First-principles data

With rev-vdW-DF2, we obtain for neutral interstitial Xe in NiAu2Sb6 in P-31m (cell size N_atoms = 27) an electronic DOS in a window of about ±0.4 eV centered on the Fermi energy of 0.446 states/eV per atom.
Calculations on AlInGa4SeS5 in Cm with HSE06+D3 yield a calculated bandgap energy of 2.42 eV.
Calculations on stannite-type Cu2CdSnSe4 with HISS (remark: doubtful) yield a calculated largest gap near EF of 1.001 eV. Experimentally, it has a band gap of 0.96 eV (tetragonal).
Calculations on the (11-20) SrMg2Rh surface in R3m (thickness t = 11.5 Å) with PBEsol yield a work function Φ of 3.14 eV.